Calculations on monoclinic N₃W₂Zr₂ [C2/m] (under uniaxial strain of -0.8% in the [100] direction) with GGA-PBEsol yield a N(E) within ~0.2 eV of EF of 0.257 states/eV per atom, an energy relative to the unstrained structure of 0.699 meV atom⁻¹ and a uniaxial normal stress (compression negative) of -2.440 GPa.
With HSE, we obtain for rhombohedral Hg₂S₃TeZn₂ [R3m] (+1% equibiaxial strain in (112̄0), other strain components zero) a theoretical energy gap of 0.00 eV.
With SOGGA11, we obtain for trigonal C₄Hf₂MoSi [P3m1] (P3m1 ordered phase, 10% dissimilar pairs) a N(E) within ~0.4 eV of EF of 0.274 states/eV per atom.
With GGA-PBEsol, we obtain for cubic GeO₆PbTi₂ [Fm3̄m] (pressure: 8 GPa) a theoretical direct gap Eg,dir of 1.720 eV.
Calculations on trigonal In₃Pt₄Y₂ [P3̄m1] with SevenNet-l3i5 (machine-learned potential) (remark: doubtful: it relaxed to a cell whose proportions differ from the given one's by over 8%) yield a C11 of 156.2 GPa, a C12 of 108.1 GPa, a C13 of 75.12 GPa, a C33 of 102.6 GPa and a C44 of -267.3 GPa.
With r²SCAN, we obtain for monoclinic GaPd₂S₃ [Cm] a crystallographic density Dx of 5.443 g/cm^3, an average nearest-neighbor distance of 2.275 Å, a lattice parameter a of 6.459 Å, a b-axis lattice constant of 11.34 Å, a c-axis length of 6.632 Å and a β (conventional cell) of 108.0 deg.
Calculations on trigonal AuBi₂LaZn [P3m1] with GGA-PBEsol (remark: without LO-TO splitting) yield a highest-frequency Γ mode without LO–TO splitting of 155 cm^-1.
With r²SCAN, we obtain for monoclinic Fe₂Pd₇Pt₃ [C2/m] a magnetic moment of 0.82 μB per atom.